Q: What does rev-vdW-DF2 give for the transfer of one fluorine atom from adsorbed Mo(NH₂)F₄ to the Mo/N-terminated β-Mo₂N(001) surface to leave adsorbed Mo(NH₂)F₃ (remark: this method missed its lab check)?
A: The activation energy from the adsorbed reactant is 0.84 eV.

Task: estimate the RPBE result for diffusion of interstitial He in hcp cobalt (path: the lowest for long-range travel) (remark: a rival form or path lies close; this method missed its lab check).
Answer: migration barrier at a hydrostatic volumetric strain of -1.5% 0.168 eV, migration barrier at a hydrostatic volumetric strain of +1.5% 0.146 eV, diffusion barrier at -2% equibiaxial strain in the (001) plane 0.081 eV, diffusion barrier at +2% equibiaxial strain in the (001) plane 0.217 eV, Em under [100] uniaxial stress at -1% strain (most favourable orientation) 0.139 eV and Em under [100] uniaxial stress at +1% strain (most favourable orientation) 0.154 eV

Task: estimate the rev-vdW-DF2//r2SCAN+rVV10 result for SiMe3Cl adsorbed on Ge(100)-(2×1), with one OH and one H on each dimer, and every OH on the same side of the row (coverage 0.78 per nm², intact) (remark: not checked against measurements; at best metastable, as a reacted form is lower in r2SCAN+rVV10).
Answer: energy of adsorption, negative when adsorption is favorable -0.48 eV

Task: estimate the rev-vdW-DF2 result for the band of the bend of OH bonded to Hf and Si (mixed with the torsion of OH bonded to Si; the lower in wavenumber of 2 such; one mode per cell) at the reacting site before the step O-H* + (O)2HfCl2* → (O)3HfCl* + HCl (earlier: HfCl4 binds at O-H and loses Cl as HCl, then the grafted group loses Cl as HCl to another O-H) on a-SiO₂ with 4.1 surface OH sites per nm² (1.5 nm² cell) (remark: such values missed their lab check in r2SCAN+rVV10; one small patch, and a learned potential made the glass; less sure, as it couples to atoms that were held).
Answer: harm. freq. 503 cm^-1

Q: What does HSE06 on r2SCAN+rVV10 geometries give for a free-standing (011) film of 8 cation layers cut from polar orthorhombic (Pca21) ZrO2 (polar axis c, with 1 × (O²⁻ added on the positive face and O²⁻ taken off on the negative face) per 38 Å² cell) (remark: not checked against measurements; includes the effect of the field from its faces' net charge; it may have no barrier to the lower form; rough, as the bare film leaves this phase; only metastable)?
A: The E(film with charges on its faces) − E(bare film), per charge pair is 2.112 eV.

Q: What does LDA give for anatase TiO2 with 1 N for O and 1 interstitial H in 16 formula units (lowest arrangement found, stress-free, space group Pm, the ideal anatase cell's axes a ≤ b) (remark: not checked against measurements; includes local shifts around the defects)?
A: The mean Ti polar displacement along the a axis is 0.013 Å, the average polar displacement of Ti along b is 0.000 Å, the site-averaged Ti polar displacement δc is 0.002 Å and the ionic polarisation using formal charges is 2.3 μC/cm².

Task: estimate the LDA result for t-phase (P42/nmc) ZrO₂ with Gd and Sc dopants on 3.12% and 3.12% of the cation sites and compensating vacancies on 1.56% of the O sublattice (stress-free, one quasi-random Zr30GdScO63 cell) (remark: the same calculation in r2SCAN+rVV10 missed its lab check).
Answer: E − E_Pca2_1 -18.8 meV per formula unit

Q: What does LDA give for wurtzite AlN with Zn on 8.33% of the cation sites and Ti on 8.33% of the cation sites (stress-free, one quasi-random Al40Zn4Ti4N48 cell)?
A: The static dielectric constant perpendicular to c at fixed strain is 9.12 and the εzz (static, z ∥ c) at constant strain is 12.01.

Task: estimate the HSE06 ΔSCF on r2SCAN+rVV10 geometries result for a C atom (in C5H5Hf; bonded to H, 2 C and Hf; one of 5 alike) of the adsorbed product of the step O-H* + (O)2Hf(C5H5)(NMe2)* → (O)3Hf(C5H5)* + HNMe2 (earlier: HfCp(NMe2)3 binds at O-H and loses NMe2 as HNMe2, then the grafted group loses NMe2 as HNMe2 to another O-H) on hydroxylated (-111) surface of monoclinic HfO₂ with 2.3 terminal and 2.3 bridging OH groups per nm² (coverage 0.76 per nm²) (remark: its lab check passed, but had no case like this; the product may have lower forms).
Answer: C 1s XPS binding energy referred to the vacuum level of the surface before adsorption and calibrated to a single measured peak 290.23 eV

Q: What does r2SCAN+rVV10//rev-vdW-DF2 give for the Langmuir–Hinshelwood step MoO₂Br₂* + Si(CH₃)₃* → MoO₂Br* + SiBr(CH₃)₃* on Mo(110) (remark: the same calculation in rev-vdW-DF2 missed its lab check; the saddle is only one stage's, and another may be higher; DFT didn't follow the whole path)?
A: The E_act vs. separately adsorbed reactants is 2.57 eV.

Q: What does r2SCAN-D4//ωB97X-D3(BJ) give for gaseous As(NH2)3 (name: triaminoarsine) (remark: not checked against measurements)?
A: The vertical IE is 8.55 eV and the adiabatic ionization potential is 7.83 eV.

Task: estimate the CCSD(T)//ωB97X-D3(BJ) result for the F-loss channel forming ReF₂⁻ in DEA to gaseous ReF₃ (remark: not checked against measurements).
Answer: reaction threshold energy from thermochemistry at 0 K 2.57 eV

Q: What does r2SCAN+rVV10 give for the etch reaction ScF3(s) + CO(g) → ScF3(CO)(g) of periodic bulk crystal of ScF₃ (Pm-3m)?
A: The overall reaction energy per removed atom is 3.14 eV.

Task: estimate the scalar-relativistic r2SCAN result for a two-atom system of uncharged Mg and Sn in free space (lowest electronic state found, relative to the separate atoms) (remark: not checked against measurements).
Answer: interatomic potential energy U(r) at r = 0.2 Å 10710.6 eV, interatomic potential energy U(r) at r = 0.25 Å 6592.1 eV, interatomic potential energy U(r) at r = 0.3 Å 4369.4 eV, interatomic potential energy U(r) at r = 0.35 Å 3047.9 eV, interatomic potential energy U(r) at r = 0.4 Å 2165.0 eV and interatomic potential energy U(r) at r = 0.45 Å 1557.3 eV

Q: What does harmonic transition-state theory on rev-vdW-DF2 give for the reaction O2* → 2 O* on Ir(111) precovered with 1.9 acac per nm² (1.61 nm² cell, acac: acetylacetonate) (remark: this method missed its lab check on clean surfaces' barriers; the barrier may be too high, as the path starts above the reactants' lowest state; any barrier to entering the layer is left out)?
A: The log10(sr) at 300 °C, with sr the reactive sticking coefficient without blocking by the layer is 0.0.

Task: estimate the r2SCAN+rVV10 result for a T-phase (P4mm) PbTiO₃ (001) layer between two grounded Pt (001) contacts (17 cation planes thick, ending in PbO, fcc Pt strained to fit the film, single domain, with Ba in place of all the outermost cations at its top interface, polarized away from the top interface, planes counted from the interface that the polarization points away from) (remark: not checked against measurements; an interface reacted).
Answer: Fermi-level density of states of cation layer 1 0.022 per eV per cation, Fermi-level density of states of cation layer 2 0.0028 per eV per cation, Fermi-level density of states of cation layer 3 0.00029 per eV per cation, Fermi-level density of states of cation layer 4 0.00011 per eV per cation, Fermi-level density of states of cation layer 5 8.7e-06 per eV per cation and Fermi-level density of states of cation layer 6 5.1e-06 per eV per cation

Task: estimate the LAK on r2SCAN geometries result for an O atom (bonded to 4 In; 2.68 Å from the defect) at an O vacancy holding two H (charge +2; as one H on metal and a hydroxyl; the missing O was bonded to 4 In; nearest metals In at 2.1 Å, In at 2.2 Å, In at 2.3 Å, In at 2.3 Å and In at 3.4 Å) in amorphous oxide with a metal composition of In:Ga:Zn = 10:1:1 (remark: such values missed their lab check; a learned potential made the glass).
Answer: ¹⁷O quadrupolar coupling constant C_Q -1.86 MHz

Q: What does HSE06 (partly with r2SCAN force constants) + T-matrix and Boltzmann transport give for substitutional Ag on the Si site (Ag_Si) in 3C-silicon carbide (neutral, 3 unpaired electrons, 1e20 defects/cm³) (remark: the same calculation in r2SCAN missed its lab check; leaves out scattering by the defect's spin or reorientation; may not be converged in the phonon mesh; from a small supercell, whose images affect the defect strongly)?
A: The lattice contribution to the thermal conductivity at 200 K is 264 W/mK, the lattice contribution to the thermal conductivity at 400 K is 171 W/mK and the lattice contribution to the thermal conductivity at 600 K is 127 W/mK.

Q: What does r2SCAN+rVV10 give for one Au atom on a free-standing trigonal-prismatic (1H) WS₂ monolayer missing one S atom from its upper face (where it lands from above)?
A: The electrons lost by Au according to Bader charge analysis is -0.25 e, the Hirshfeld magnetic moment of Au is 0.12 Bohr magnetons, the net spin magnetization is 1 Bohr magnetons and the nearest-neighbour Au–W distance is 2.69 Å.

Task: estimate the PBEsol ΔSCF on r2SCAN+rVV10 geometries result for a Cl atom (in Cl2HSi; bonded to Si) of reacted SiHCl3 (split into Cl2HSi (on O and Zn) and Cl (on Ga)) on bare amorphous InGaZnO4 (coverage 0.86 per nm²) (remark: not checked against measurements; one small patch, and a learned potential made the glass; other products may be lower).
Answer: ΔBE(Cl 2p3/2) vs. Cl bonded to Si in SiHCl₃(g) -0.84 eV

Task: estimate the r2SCAN result for an added Zn atom in a-WN (relaxed from the largest voids, mean over sites) (remark: this method missed its lab check; a learned potential made the glass; the glass settled further at some sites; other atoms move most in some hops; some hops don't start from their lowest state; single hops understate the barrier to diffusion).
Answer: energy barrier of the most facile single hop 1.23 eV and dissolution energy at the saddle point of the lowest-barrier hop, relative to bulk Zn 2.22 eV

Q: What does harmonic transition-state theory on r2SCAN+rVV10//rev-vdW-DF2 give for the reaction Al(CH3CH(CH3)O)(C2H5)2* → Al(CH3CH(CH3)O)(C2H5)* + C2H5* on Al-terminated γ-TiAl(110) (remark: the same calculation in rev-vdW-DF2 missed its lab check on barriers; the slab's lower magnetic state isn't used)?
A: The log10 kf(200 °C) in s⁻¹ is 12.0, the log10 kf(300 °C) in s⁻¹ is 12.2, the log10 kf(400 °C) in s⁻¹ is 12.2, the log10 kb (s⁻¹ per site, unit coverages) at 300 °C is 11.4 and the log₁₀ of the surface reaction probability per collision from the gas phase at 300 °C is 0.0.

Task: estimate the r2SCAN on r2SCAN+rVV10 geometries result for intact adsorbed SO2 on adsorbate-free Si(100) with buckled Si-Si dimers in a p(2×2) arrangement (coverage 0.85 per nm²).
Answer: vacuum level (VL) shift due to the adsorbate, referenced to the adsorbate-free surface 0.16 eV

Q: What does RPBE on rescaled r2SCAN geometries give for a suspended (0001)-oriented film, 1.11 nm in thickness, of MoP (molybdenum phosphide) (P-6m2) (7 atomic layers, both faces Mo-terminated, with 5.5 H atoms/nm² adsorbed in an ordered layer on the top face, 300 K, current along [11-20]) (remark: not checked against measurements)?
A: The ballistic conductance per unit width for a Fermi level shift of -0.2 eV is 9.29 G₀/nm, the ballistic conductance per unit width for a Fermi level shift of -0.1 eV is 9.32 G₀/nm, the ballistic conductance per unit width for a Fermi level shift of +0.1 eV is 8.17 G₀/nm and the ballistic conductance per unit width for a Fermi level shift of +0.2 eV is 7.04 G₀/nm.